Simulation summary

Compound	Space group	Case	Method	Result
As2Rh2Sr	I4/mmm	(105)-oriented surface	r²SCAN	workfunction 3.3 eV
HfOZr4	C2/c	(301)-oriented surface	r²SCAN	γ_surf 1.9 J m-2
magnesium silicide	Fm-3m	-	r²SCAN	net magnetization 0.0 μB/atom
Ca2GdO3	Immm	-	r2SCAN+rVV10	incompressibility 133 GPa
Hf4O32RhSr23	Amm2	-	HSE06	computed electronic band gap 2.4 eV
Hf4N5Sc	R-3m	-	r²SCAN	shear modulus of elasticity 167 GPa; Young's modulus 414 GPa
Ga2SiTe	I-42d	-	the study of doping limits (r2SCAN+rVV10, against HSE06's band edges)	n-type dopability limit below the conduction-band minimum (CBM) 0.48 eV; VBM-referenced Fermi energy at the hole-doping limit 0.05 eV
Hf5Rh3	P63/mcm	-	r²SCAN	density ρ 13.34 g/cm^3; formation energy with respect to competing phases 42 meV per atom; cohesive energy of the solid 6.69 eV/atom; DOS at the Fermi level 0.88 per eV per atom